First-principles data

We ran r²SCAN on ordered K2.5Li2.5Sb (P-3m1) and found that its density is 1.63 g/cm³, its energy above competing phases is 37 meV/atom, its cohesive energy is 1.88 eV/atom and its states at Fermi level is 0.31 per eV per atom.

When BiNa (P4/mmm) is measured, the density is 6.65 g/cm³ (X-ray). When BiNa (P4/mmm) is calculated with vdW-DF-cx, the density is 6.83 g/cm³, the energy above competing phases is -45 meV/atom and the states at Fermi level is 0.36 per eV per atom.

We ran PBE on ZrOs2 (I4/mmm) and found that its density is 15.60 g/cm³, its energy above competing phases is 569 meV/atom, its cohesive energy is 7.49 eV/atom and its states at Fermi level is 1.00 per eV per atom.

We ran r2SCAN+rVV10 on SnTeTh2 (Fm-3m) and found that its density is 10.21 g/cm³, its energy above competing phases is 123 meV/atom, its cohesive energy is 5.54 eV/atom and its states at Fermi level is 0.59 per eV per atom.